Calculated properties

Co₂PtNi₂ [R3m], +1.2% biaxial strain in the (11-20) plane by GGA-PBEsol → lattice parameter a 2.587 Å, c-axis lattice parameter 30.92 Å, density 12.08 g/cm3, average distance from each atom to its closest neighbor 2.467 Å, shortest Ni–neighbor distance in the first coordination shell 2.464 Å, first-shell Ni bond distance (max.) 2.677 Å
Sc₅YN₆ [P2/m] by PET-MAD-S 1.6 (machine-learned potential) → lowest optical phonon frequency at Γ (imaginary shown as negative) 160.3 cm-1
Sn₆SSe₂Te₃ [C2/m] by GGA-PBEsol → shortest Se–neighbor distance in the first coordination shell 2.977 Å, first-shell Se bond distance (max.) 2.982 Å
AuCu₃Ge₄ [P2/m], +3% uniaxial strain along [100] by rSCAN → calculated E_g 0.00 eV
Fe₂Si [P6₃/mmc], at 6 GPa by GGA-PBEsol → change in cell volume -2.615 %
HfNiSi [F-43m] by r²SCAN → directionally averaged hole effective mass (harmonic mean) 0.639 m0
MnBr₂ [C2/m], on the lattice of MnCl2 by rVV10 → bulk modulus B_0 61 GPa; vs measured: unstrained MnBr2 (P-3m1): bulk modulus 18.7 GPa
Cd₄Mg₂SeS₅ [P3m1] by GGA-PBEsol → density 4.160 g/cm3, average distance from each atom to its closest neighbor 2.497 Å, lattice parameter a 4.110 Å, c-axis lattice parameter 20.12 Å, average Mg-site bond length (4 nearest neighbors) 2.473 Å
ScSbSeTe₂ [R3m] by LDA → heat of formation -0.80 eV per atom
ScAlGa2N4 [R3m] by optB88-vdW → directionally averaged hole effective mass (harmonic mean) 0.683 m0
TlAlSb₂ [P4̄m2] by SevenNet-l3i5 (machine-learned potential) → volume 34.3 A^3/atom
SrTiO3 [Amm2], +3% uniaxial strain along [001], other dimensions held by GGA-PBE → average distance from each atom to its closest neighbor 2.044 Å, shortest Sr–neighbor distance in the first coordination shell 2.665 Å, first-shell Sr bond distance (max.) 3.116 Å